Q: What does r²SCAN give for interstitial V at the perfect screw dislocation in Si [Fd-3m] (Burgers vector 1/2⟨110⟩, line along ⟨110⟩, core structure: glide set, reconstructed with a double period, one defect per 15.4 Å of line) (remark: this method missed its lab check; the clean core has a lower form, which was corrected for)?
A: The segregation energy to the dislocation with EF at VBM + 0.21 eV, sign chosen so that positive means attraction is 0.41 eV and the segregation energy to the dislocation with EF at VBM + 0.57 eV, sign chosen so that positive means attraction is 0.69 eV.

Task: estimate the HSE06 on r²SCAN geometries result for Si-site Al at the 30° C-core Shockley partial in silicon carbide (SiC) [F-43m, #216] (Burgers vector 1/6⟨112⟩, line along ⟨110⟩, glide plane (111), core structure: glide set, with its core atoms paired along the line, one defect per 12.3 Å of line) (remark: the same calculation in r2SCAN missed its lab check in Si).
Answer: binding energy to the dislocation in charge state -1 (positive = attractive) 0.42 eV

Task: estimate the dielectric-dependent r²SCAN hybrid on r²SCAN geometries result for As on Ga's site at the As core of the Frank partial of vacancy type in GaAs [F-43m] (Burgers vector 1/3⟨111⟩, line along ⟨110⟩, fault plane (111), lowest core structure found, one defect per 16.0 Å of line) (remark: the same calculation in r2SCAN missed its lab check in Si; the clean core has a lower form, which was corrected for).
Answer: dislocation binding energy with the Fermi level at the middle of the band gap, positive if attractive, defect charge +1 in the bulk and 0 at the dislocation core 1.46 eV